Computed values

We ran r2SCAN meta-GGA on CGaNb$_2$ MAX phase (under biaxial strain of +1.2% in the (11$\bar{2}$0) plane) and found that its volume is 15 Å³/atom.

We ran mBEEF on CuLi$_3$Ni$_8$ (space group P$\bar{3}$m1, #164) and found that its net moment is 0.4 μB/atom.

We ran r2SCAN meta-GGA on Ca$_2$Mg$_4$PdPt$_3$ (space group Amm2, #38) and found that its mean distance from Pd to its 5 nearest neighbours is 2.658 Å.

When Al$_2$C$_2$HfSc$_3$ (space group P3m1, #156) (with the lattice vectors of Sc$_3$HfSn$_2$C$_2$) is calculated with DFT (PBEsol), the density of states within about 0.2 eV of the Fermi level is 0.636 states/eV per atom.